First-principles data

We ran RPBE on the D022 Al3Nb(112) / 7.3 O atoms per nm² / D022 Al3Nb(112) junction (layers listed bottom to top, parallel close-packed rows, the two electrodes aligned) (remark: the same calculation in r2SCAN missed its lab check; an idealized interface) and found that its W_sep,min is 1.34 J m⁻².
When a Mn_i center in GaAs is calculated with HSE06 (remark: a lower state may be missing; spin-orbit coupling matters here, and is left out; less sure for a partly filled d or f shell; this method missed its lab check), the ε(2+/1+) − Ev is 1.15 eV and the Ec − ε(2+/1+) is 0.20 eV.